According to DFT-HSE06, the (Ge_Al + V_N) complex in wurtzite aluminium nitride [P6_3mc] (charge +1, spin 1/2, about Cs symmetry, nucleus: Ge with 3 N at 1.93 Å, part of the defect and with the most spin) (remark: the isotropic part lacks core polarization) has an isotropic ⁷³Ge hyperfine coupling a of -414 MHz and an axial ⁷³Ge hyperfine coupling b (A∥ = a + 2b) of -9.60 MHz.
According to DFT-HSE06, C on Ge's site next to a vacancy of Ge in diamond-cubic Ge [Fd-3m] (at the measured lattice, charge -2, spin 1, about Cs symmetry, nucleus: Ge with 4 Ge at 2.44 to 2.48 Å, 3.55 Å from the atom with the most spin, mean of 2 alike) (remark: the isotropic part lacks core polarization) has an isotropic ⁷³Ge hyperfine coupling a of -7.40 MHz and an axial ⁷³Ge hyperfine coupling b (A∥ = a + 2b) of -1.43 MHz.
According to DD-PBE0 on HSE06 geometries, an Os_Ge center in rutile germanium(IV) oxide [P4_2/mnm] (charge +1, spin 3/2, about D2h symmetry, nucleus: Ge with 6 O at 1.87 to 1.95 Å, 3.48 Å from the atom with the most spin, mean of 4 alike) (remark: the ground state is unsure; the isotropic part lacks core polarization) has an isotropic ⁷³Ge hyperfine coupling a of -1.21 MHz and an axial ⁷³Ge hyperfine coupling b (A∥ = a + 2b) of -0.14 MHz.
According to r²SCAN on HSE06 geometries, the (F_i + O_i) complex in zinc-blende Si0.5Ge0.5 (an ordered alloy, charge 0, spin 1/2, about Cs symmetry, nucleus: Ge with 4 Si at 2.40 Å, 3.83 Å from the atom with the most spin) (remark: this charge is never the stable one; sensitive to the k-mesh; the isotropic part lacks core polarization) has an isotropic ⁷³Ge hyperfine coupling a of -13.3 MHz and an axial ⁷³Ge hyperfine coupling b (A∥ = a + 2b) of -2.71 MHz.
According to DD-PBE0 on HSE06 geometries, the (Ge_Si + Li_i) complex in low quartz (silicon(IV) oxide) (charge 0, spin 1/2, about C1 symmetry, nucleus: Ge with 4 O at 1.78 to 2.01 Å, part of the defect and with the most spin) (remark: this charge is never the stable one; the isotropic part lacks core polarization) has an isotropic ⁷³Ge hyperfine coupling a of -842 MHz and an axial ⁷³Ge hyperfine coupling b (A∥ = a + 2b) of -14.5 MHz.